First-principles data

When a C atom (bonded to 3 H and C; 3.3 Å above the adsorbate-free surface's top heavy atom) of intact adsorbed acetylacetone (enol) on (1-102) face of alpha-phase Al2O3, hydroxylated to 4.1 terminally bound and 4.1 bridge-bonded OH per nm² (θ = 0.82 nm⁻²) is calculated with r2SCAN ΔSCF on r2SCAN+rVV10 geometries (remark: not checked against measurements; at best metastable, as a reacted form is lower), the EB(C 1s) − EB(C 1s of C bonded to 3 H and C in gaseous Hacac, 1.50 Å from its heavy neighbor) is 0.06 eV, the initial-state part of the C 1s shift (relative to C bonded to 3 H and C in gaseous Hacac, 1.50 Å from its heavy neighbour) is 0.78 eV and the final-state (screening) part of the C 1s shift (relative to C bonded to 3 H and C in gaseous Hacac, 1.50 Å from its heavy neighbour) is -0.72 eV. We ran HSE06 ΔSCF on r2SCAN+rVV10 geometries on a C atom (in a molecule with no bond to the surface; bonded to 3 H and C; one of 3 alike) of intact adsorbed tBuCOOH on α-cristobalite SiO2(101) with 4.9 single silanols per nm² (coverage 0.61 per nm²) (remark: not checked against measurements) and found that its core-level C 1s binding-energy shift (relative to C bonded to 3 H and C in gaseous tBuCOOH, a mean over 3 such atoms) is -0.03 eV. When a C atom (in C5H7O2; bonded to O and 2 C; one of 2 alike) of reacted acetylacetone (enol) (split into C5H7O2 (on Hf) and H (on O)) on hydroxylated m-HfO2(-111) termination (per nm²: 2.3 terminal OH, 2.3 μ-OH, 2.3 H2O) (θ = 0.76 nm⁻²) is calculated with HSE06 ΔSCF on r2SCAN+rVV10 geometries (remark: not checked against measurements; other products may be lower), the C 1s XPS chemical shift vs. C bonded to O and 2 C in gaseous acetylacetone, C–O 1.25 Å, C–C 1.43–1.50 Å is -0.99 eV.